amorphous InGaZnO$_{4}$ generated with a cooling rate of 270 K/ps, O atom (bonded to 2 In and 1 Ga; 3.02 Å from the defect) at interstitial H (charge +1; as a hydroxyl; nearest metals Ga at 2.6 Å, Zn at 2.7 Å, In at 2.7 Å, In at 3.0 Å and In at 3.0 Å) by LAK on r2SCAN geometries (remark: such values missed their lab check; a learned potential made the glass; includes a lasting rearrangement of the glass) → oxygen-17 quadrupolar coupling C_Q 5.53 MHz
a-Al$_{2}$O$_{3}$ (F coverage: 7.2 nm⁻²), reaction F* + aniline → NHPh* + HF, 1.11 nm² cell, gas at 10 Pa by transition-state theory on r2SCAN+rVV10 (remark: not checked against measurements; one patch of a glass that a learned potential made; the slab has a lower form) → −k$_{B}$ d ln k$_{des}$/d(1/T) of the gaseous product at 250 °C 0.36 eV, log10 of the pre-exponential factor for product desorption in s⁻¹ at 250 °C 15.2, base-10 logarithm of the product desorption rate constant in s⁻¹ at 250 °C 11.7
OH-terminated amorphous SiO$_{2}$ (4.1 OH nm⁻²), reaction OH* + EtOH → OEt* + H2O (EtOH = ethanol), 1.45 nm² cell by ωB97M-V//r2SCAN+rVV10 (remark: r2SCAN+rVV10 missed its lab check on barriers; a higher saddle may lie on the way; one patch of a glass that a learned potential made; the saddle covers only part of the step; the slab has a lower form) → transition-state energy relative to the adsorbed state 1.47 eV, E$_{TS}$ relative to the separated reactants 0.51 eV
Br⁺ elimination from SiFCl$_{2}$Br⁺ in vacuum to yield SiFCl$_{2}$ by ωB97M-V//ωB97X-D3(BJ) (remark: not checked against measurements) → ΔE$_{diss}$(0 K) 4.74 eV